Ba$_{2}$Au$_{3}$Ga$_{6}$ (P-62m) was studied in DFT-r2SCAN, where its electronic density of states at the Fermi level N(E$_{F}$) equals 0.47 per eV per atom.